Crystal	Space group	Case	Method	Lattice parameter a [Å]	Cell length b [Å]	Unit cell dimension c [Å]	Density [g/cm3]	Average nearest-neighbor distance ⟨dNN⟩ [Å]	Shortest Al nearest-neighbour distance [Å]	observed
TbAl₄	Imma, orthorhombic	-3% biaxial strain parallel to (001)	DFT (PBEsol)	4.262	5.975	13.86	5.024	2.729	2.578	unstrained TbAl4 (phase not stated): density = 4.661 g/cm³ (X-ray density)